DFT results

At the DFT-r2SCAN level, the zinc tantalum oxide Zn3Ta2O8 [C2/c] shows a compression modulus of 133 GPa.
At the DFT-r2SCAN level, SrMg3Al [P21/m] shows a compression modulus of 33 GPa.
At the r²SCAN+rVV10 level, Co(ClO4)2 [R-3] shows a compression modulus of 25 GPa.
At the DFT-r2SCAN level, intermetallic EuPtIn [Pnma] shows a compression modulus of 81 GPa.
At the DFT-r2SCAN level, intermetallic La2Mg2Zn15 [R-3m] shows a compression modulus of 80 GPa.
At the DFT-r2SCAN level, the lutetium rhenium carbide Lu5Re2C7 [Cmmm] shows a compression modulus of 178 GPa.
According to r²SCAN+rVV10, C2H2N8O3Pb [C2/c] has a compression modulus of 49 GPa.
According to DFT-r2SCAN, MgCrON [P4/mmm] has a compression modulus of 203 GPa.
At the DFT-r2SCAN level, SrNb(PO4)2 [C2/m] shows a compression modulus of 70 GPa.
At the DFT-r2SCAN level, Y2NiRuAl [Imm2] shows a compression modulus of 104 GPa.
At the r²SCAN+rVV10 level, the bismuth nickel telluride BiNiTe [P3m1] shows a compression modulus of 52 GPa.
According to DFT-r2SCAN, intermetallic Co2NiPt6 [Fmmm] has a compression modulus of 241 GPa.
According to r²SCAN+rVV10, the tin tantalum selenide SnTaSe4 [C2/m] has a compression modulus of 34 GPa.
At the DFT-r2SCAN level, intermetallic Mg2Pd4Al3 [C2/m] shows a compression modulus of 110 GPa.
At the DFT-r2SCAN level, ordered Sr1.5Ca0.5Au3Sn2 [R-3m] shows a compression modulus of 58 GPa.
At the DFT-r2SCAN level, Sc4AsPTe2 [P2/m] shows a compression modulus of 81 GPa.